First-principles data

compound & space group & method & remark & effective mass of electrons [m_0] \\
\hline
BaCa$_{4}$Se$_{5}$ & No. 12 & r2SCAN & doubtful & 0.41 \\
Na$_{2}$BaSrB$_{2}$O$_{6}$ & No. 8 & vdW-DF3-opt2 & - & 0.52 \\